Simulation summary

calcium platinum phosphide CaPt3P [P4/nmm]
functional: r2SCAN
electron–phonon coupling constant λ: 1.15
partial λ of the lowest three phonon branches relative to λ_tot: 31 %
superconducting critical temperature T_c: 7.5 K
T_c (anisotropic): 8.2 K
McMillan superconducting critical temperature: 7.5 K
Tc (Allen-Dynes): 8.1 K
experiment: superconducting temperature 6.6 K (antiperovskite-based tetragonal)

Rh3Zn2Sn [P-3m1]
functional: r2SCAN
electron–phonon coupling constant λ: 0.07
partial λ of the lowest three phonon branches relative to λ_tot: 35 %
superconducting critical temperature T_c: 0.00 K
T_c (anisotropic): 0.00 K
renormalized Sommerfeld coefficient γ_0(1 + λ_ep): 3.9 mJ/(K² mol of formula units)
Fermi-level density of states g(E_F) summed over spin: 0.26 per eV per atom